MACE-MPA-0 (machine-learned potential) run on TiTe in Pnma, #62 finished: ΔHf = -0.69 eV/atom
r²SCAN run on TiOs2Sn in Fm-3m, #225 finished: mass per unit volume = 14.61 g cm⁻³, mean nearest-neighbour distance = 2.723 angstrom, lattice parameter a = 6.289 angstrom, Sn-site bond length averaged over the 8 nearest neighbours = 2.723 angstrom
HSE06 run on Ta5NbC2N4 in Amm2 (remark: doubtful: it includes the strain energy of another functional's geometry) finished: ΔHf = -1.01 eV/atom
r²SCAN run on Ba4Li3AgAs4 in Imm2, #44, constrained to the Ba4Li3AgP4 lattice (remark: doubtful) finished: static dielectric constant = 20.1
r²SCAN run on InSiCN in P3m1, #156 finished: hole effective mass mh* harmonically averaged over directions = 0.540 mₑ
ωB97X run on LiMgTlO3 in Imm2 finished: computed band gap = 6.70 eV
PBEsol+U run on Li2ZnSiS2Se2 in C2, #5 finished: computed band gap = 2.24 eV
HSE06 run on Cd2BiSbO6 in R-3, #148 finished: lowest optical phonon frequency at Γ (imaginary shown as negative) = 66.39 cm⁻¹
PET-MAD-S 1.6 (machine-learned potential) run on Pb6SnTe7 in R-3m, #166 finished: Hill-averaged shear modulus GH = 20.34 GPa, E_Hill = 51.86 GPa, single-crystal elastic constant C11 = 64.99 GPa, single-crystal elastic constant C12 = 18.41 GPa, single-crystal elastic constant C13 = 31.71 GPa, single-crystal elastic constant C33 = 52.03 GPa
LDA run on MgScIrPt in F-43m, #216 finished: average electron speed at the Fermi level = 4.473 10⁵ m/s
MACE-MPA-0 (machine-learned potential) run on Mn2CuGe in P4/mmm, #123 (remark: without LO-TO splitting) finished: ω_max(Γ) = 240 cm⁻¹
HSE06 run on Ca2PtNiGe2 in P-4m2, #115 finished: bulk modulus = 61 GPa
r²SCAN run on Ag2CdSiTe4 in I-42m, #121 finished: lowest optical phonon frequency at Γ (imaginary shown as negative) = 28.50 cm⁻¹
PET-OMAD-S (machine-learned potential) run on WSe3 in Pm-3m finished: maximum phonon frequency at Γ (simulation cell) = 324.6 cm⁻¹
r²SCAN run on Ag2SnTe3 in Imm2, #44 finished: volume = 33.6 Å3/atom
PET-MAD-S 1.6 (machine-learned potential) run on In2Ga3P4Sb in R3m, -1.6% biaxial strain in the (0001) plane finished: strain energy Es = 5.594 meV/atom, average of the two in-plane principal stresses (tension taken as positive) = -2.358 GPa
GGA-PBEsol run on ZrTiPt2Si2 in P-4m2, #115, (100) biaxial strain, ε∥ = -2.4%, ε⊥ = 0 (remark: doubtful) finished: average ε∞ = 16.95, polarization-averaged long-wavelength refractive index = 4.117
r²SCAN run on YScGa in P4/nmm finished: (ρλ)_c = 43.07 10⁻¹⁶ Ω m²
HISS run on YScCSe in P-6m2, #187 finished: volume = 18.2 Å3/atom
PBEsol+SOC run on ZrVSi in P4/nmm, #129, constrained to the NbVSi lattice finished: N(E) within ~0.2 eV of EF = 0.444 states/eV per atom
LDA run on Hg2OS in Cm, #8, constrained to the Cd2OS lattice finished: N(E) within ~0.2 eV of EF = 0.073 states/eV per atom
PET-OMat-S (machine-learned potential) run on PtAl in Pmmn, #59 finished: lowest optical phonon frequency at Γ (imaginary shown as negative) = 49.12 cm⁻¹
GGA-PBEsol run on Sc3Ni2Zn in P4/mmm, #123 finished: volume = 16.1 Å3/atom
r²SCAN run on RuAl3 in Cmcm, #63 finished: computed band gap = 0.00 eV